Formula; Functional; Remark; Hopping barrier along the step's foot [eV]; Ehrlich-Schwoebel barrier by a hop (descent saddle less terrace saddle) [eV]
a single Al adatom at an A step (with a square microfacet), with Ti in every second site of its edge, of Al(111); RPBE; "the same calculation in r2SCAN+rVV10 missed its lab check on barriers; the slab's magnetism may be an artefact; the added element's arrangement is assumed"; 0.609; 0.136